formula; space group; case; functional; remark; diffusion barrier along [001] without ZPE correction [eV]; activation energy for migration parallel to [001] including r2SCAN zero-point energy [eV]
Ta5N6; P63/mcm; O migration by the interstitial mechanism; PBEsol on rescaled r²SCAN geometries; "not checked against measurements; the real crystal is probably full of vacancies, unlike this ideal one; a lower path may have been missed"; 1.81; 1.76